Calculated properties

Compound  Symmetry  System  Method  Remark  ²³Na isotropic hyperfine coupling constant [MHz]  Axial component (A∥ − A_iso)/2 of the sodium-23 hyperfine tensor [MHz]
α-quartz SiO2  P3221  C on O's site next to interstitial Na, charge 0, spin 1/2, about C1 symmetry, nucleus: Na with 4 O at 2.07 to 2.34 Å, part of the defect, 4.84 Å from the atom with the most spin  PBEsol on HSE06 geometries  the isotropic part lacks core polarization  -0.20  0.15
wurtzite OZn  P6₃mc  Ag on the Zn site next to Na on the Zn site, charge 0, spin 1, about Cs symmetry, nucleus: Na with 4 O at 2.17 to 2.24 Å, part of the defect, 3.2 Å from the atom with the most spin  HSE06  the isotropic part lacks core polarization  -1.51  0.55
periclase (MgO)  -  Na on the Mg site next to an O monovacancy, charge 0, spin 1/2, about C4v symmetry, nucleus: Na with 5 O at 2.21 to 2.22 Å, part of the defect, 4.27 Å from the atom with the most spin  DD-PBE0 on HSE06 geometries  the isotropic part lacks core polarization  42.3  6.85